First-principles data

formula	symmetry	system	method	remark	specific surface energy [J/m^2]
ScZrInGa	P4mm	(110) surface, 8.7 Å film	PET-MAD-S 1.6 (machine-learned potential)	-	1.32
Cd1 Se2 Te2 Zn3	#8	(0 1 0) facet, film thickness 6.3 Å	PBEsol	-	0.31
Co2 Ni8 Pt1	#12	(0 0 1) facet, film thickness 10.7 Å	BEEF-vdW	doubtful: it includes the strain energy of another functional's geometry	2.45
C1 Li1 N1	#62	(1 1 0) facet, film thickness 10.1 Å	HSE06	-	0.22
Ba2 In1 Mg6	#12	(1 0 0) facet, film thickness 5.3 Å	HSE06	doubtful: it includes the strain energy of another functional's geometry	0.50
Zr2Co2Al	P4/mbm	(100) surface, 10.3 Å film	r²SCAN+rVV10	-	2.38
As1 Ba1 Sb1	#11	(0 1 0) facet, film thickness 6.4 Å	r²SCAN+SOC	doubtful: it includes the strain energy of another functional's geometry	0.60
Hf1 Mg1 Pd1 Pt1	#216	(1 1 0) facet, film thickness 4.6 Å	HISS	doubtful: it includes the strain energy of another functional's geometry	1.47
Ni1 V1	#123	(1 1 0) facet, film thickness 5.3 Å	LDA	doubtful: it includes the strain energy of another functional's geometry	3.12
Au1 Cl4 K1	#14	(0 0 1) facet, film thickness 18.1 Å	r²SCAN-L	doubtful: it includes the strain energy of another functional's geometry	0.14
Mo1 Pt1	#51	(1 1 0) facet, film thickness 4.6 Å	MEAM (force field)	-	2.69
Ba2 Bi2 S5	#12	(1 1 0) facet, film thickness 9.7 Å	PBEsol	-	0.39
Pt2 Si2 Ti1 Zr1	#26	(0 1 0) facet, film thickness 22.3 Å	r2SCAN	-	2.37
Ca1 Mg3	#194	(10-10) facet, film thickness 11.7 Å	r²SCAN+D4	doubtful: it includes the strain energy of another functional's geometry	0.65
Ga1 Ir1 La1 Y1	#38	(0 1 0) facet, film thickness 10.4 Å	r²SCAN+SOC	-	1.04
Sn1 Zr3	#63	(0 0 1) facet, film thickness 7.7 Å	HSE06	doubtful: it includes the strain energy of another functional's geometry	1.65
Bi2 O6 Zn1	#162	(11-20) facet, film thickness 10.9 Å	SevenNet-0 (machine-learned potential)	-	0.65
Mg2 S1 Se1	#59	(1 0 0) facet, film thickness 9.4 Å	PET-OMAD-S (machine-learned potential)	-	0.91
Hf4 Ni1 Si1	#124	(1 0 1) facet, film thickness 8.0 Å	rMS-RPBEl	doubtful: it includes the strain energy of another functional's geometry	2.01
Fe1 Ni5 Pd2	#139	(1 0 0) facet, film thickness 5.5 Å	EAM (force field)	-	1.69
Ag1 F2 Ni1	#166	(11-20) facet, film thickness 7.3 Å	AM05	doubtful: it includes the strain energy of another functional's geometry	0.64
Co1 Ga2	#139	(1 0 0) facet, film thickness 7.9 Å	MACE-MPA-0 (machine-learned potential)	-	1.15
Pd2AsSe	P21/c	(001) surface, 8.5 Å film	TM	doubtful: it includes the strain energy of another functional's geometry	1.04
Ag2 Mg3 Rh1	#164	(10-10) facet, film thickness 11.8 Å	HSE06	doubtful: it includes the strain energy of another functional's geometry	1.23
BaSn2Ge2	I4/mmm	(100) surface, 7.4 Å film	HSE06	doubtful: it includes the strain energy of another functional's geometry	0.35
Mo1 V1	#129	(1 0 0) facet, film thickness 12.2 Å	HSE06	doubtful: it includes the strain energy of another functional's geometry	3.41
Ir1 Sc1 Y1 Zn1	#216	(1 1 0) facet, film thickness 7.1 Å	HSE06	doubtful: it includes the strain energy of another functional's geometry	1.26
Cd3O2S	Cc	(010) surface, 5.7 Å film	PBEsol	-	0.54
Bi1 La3 N1 P1	#11	(0 1 0) facet, film thickness 6.5 Å	PBEsol	-	0.99
Nb2W2Mo	Fmm2	(010) surface, 4.5 Å film	HSE06	doubtful: it includes the strain energy of another functional's geometry	3.03
In1 Sc1 Sr1	#129	(1 0 0) facet, film thickness 12.3 Å	LDA	doubtful: it includes the strain energy of another functional's geometry	1.03
Co2 Rh1 Sc3	#123	(1 0 1) facet, film thickness 8.9 Å	r2SCAN	doubtful	2.06